compound & space group & case & functional & calculated electronic band gap [eV] & lab value \\
\hline
InScO3 & P3m1 & - & GW (G0W0 from PBE) & 3.33 & - \\
K3PtO2 & P4_2/mnm & - & DFT (PBE) & 0.00 & - \\
HfTiZr2O8 & I-42m & +3% biaxial strain in the (100) plane, other dimensions held & DFT (PBEsol) & 3.34 & - \\
aluminium phosphate & I-4 & - & GW (G0W0 from PBE) & 9.06 & AlPO4 (phase not stated): optical gap = 8.1 eV \\
TlNbGe2 & P6_3mc & - & DFT (PBEsol) & 0.00 & - \\
ScZnAlO4 & R3m & -2% biaxial strain in the (0001) plane & DFT (PBEsol) & 3.16 & - \\
MgSc7 & P-6m2 & - & DFT (PBEsol) & 0.00 & - \\
ordered Sn0.5Ge0.25Si0.25O2 & Cmm2 & - & DFT (PBE) & 0.70 & - \\